Calculated properties

We ran HSE06 on BaDy2S4 (I41/amd) (remark: 4f moments left out) and found that its magnetic moment per atom is 0.00 μB per atom. We ran r2SCAN+rVV10 on the (111) surface of cubic La2O3 (Ia-3) and found that its surface formation energy is 0.89 J m-2. We ran r2SCAN on the (010) surface of Zr5Cu6 (Cmmm) and found that its surface formation energy is 1.64 J m-2. We ran r2SCAN+D4 on the (20-1) surface of Ge3AsP2 (C2/m) and found that its surface formation energy is 0.14 J m-2. When the (10-10) surface of silver subfluoride (Ag2F) (P-3m1) is calculated with r2SCAN, the surface formation energy is 0.74 J m-2. When Fe3Co5 (P4/mmm) (double counting: fixed, bands: r2scan, kelvin: 600) is calculated with r2SCAN+DMFT at 600 K with a fixed double counting, the DMFT power factor in the paramagnetic state at 600 K is 0.0 μW/(cm K²). We ran r2SCAN on the (001) surface of BaCaSn (Pnma) and found that its surface formation energy is 0.60 J m-2. We ran r2SCAN+U on LiTi(HAsO4)(AsO4) (Pc) and found that its magnetic moment per atom is 0.00 μB per atom.